Sb2AsSe2 (space group C2/m), Sn on the Sb site (3-fold site), 1 out of 12 by rVV10 => mean density of states in a window of roughly ±0.4 eV centred on E_F 0.212 states/eV per atom
InGa5Te3Se3 (space group Cm), 2D form, thickness of 2 layers by HSE06+D3 => cleavage energy 0.20 J m⁻²
Y4ZnGa3(100) (space group Imm2), film 4.0 angstroms in thickness by r2SCAN+rVV10 => WF 2.84 eV
SrTaF7(010) (space group P21/m), film 7.2 angstroms in thickness by r2SCAN+rVV10+SOC => theoretical direct band gap 6.484 eV
Y3AlSe2(001) (space group Immm), film 19.0 angstroms in thickness by HSE12s (remark: doubtful: it includes the strain energy of another functional's geometry) => surface energy γ 1.03 J m⁻²
chalcopyrite CuGaS2 (space group I-42d) by DFT-HSE06 => theoretical max. energy gap near E_F 2.149 eV, theoretical highest occupied to lowest unoccupied eigenvalue gap 2.149 eV [lab value: band gap = 2.5 eV (chalcopyrite, 298 K, direct)]
Hf3Zr3CN3 (space group P1), Ta on the Zr site (next to 2 C and 4 N), 1 out of 9 by PET-MAD-S 1.6 (machine-learned potential) => ΔE_sub 1.19 eV
CuAu-type NbIr, W on the Nb site, 12.5% W doping by LAK => mean density of states in a window of roughly ±0.4 eV centred on E_F 0.627 states/eV per atom
MgCu2O3 (space group Pmmn), P on the Mg site, 1 out of 8 by r2SCAN+D3(BJ)-ATM (remark: doubtful: it includes the strain energy of another functional's geometry) => ΔE_sub 3.05 eV
SrAgTeF (space group P4/nmm), Bi on the Te site, 1 out of 8 by r2SCAN+D3(BJ)-ATM (remark: doubtful: it includes the strain energy of another functional's geometry) => ΔE_sub 1.86 eV
AgNiPd3Sn (space group R3m) by DFT-r2SCAN => volume per atom 16.2 Å^3/atom
MgCd2HgTe4 (space group Pm), neutral Te vacancy (next to 3 Cd and 1 Mg), 32-atom supercell by sX-LDA => theoretical max. energy gap near E_F 1.226 eV, theoretical highest occupied to lowest unoccupied eigenvalue gap 1.226 eV
hexagonal Co3N by PBEsol+DMFT => maximum long-time d-shell magnetic moment in the paramagnetic phase 0.569 Bohr magnetons, largest instantaneous d-shell magnetic moment 1.575 Bohr magnetons
ScInS2, (11-20)-oriented film, slab thickness of about 7 Å, indexed in the ordered cell, S atoms nearest the surface replaced with Se by HSEsol => electron affinity (EA) 3.41 eV
K2H2AlOF5 (space group Cmcm), In substituting for Al, 1 in 4 by DFT-PBEsol => theoretical max. energy gap near E_F 4.990 eV, theoretical highest occupied to lowest unoccupied eigenvalue gap 4.990 eV
MgSc2Ge2 (space group P4/mbm), neutral C at an interstitial site, 30-atom supercell by DFT-r2SCAN => largest displacement of a host atom 0.308 Å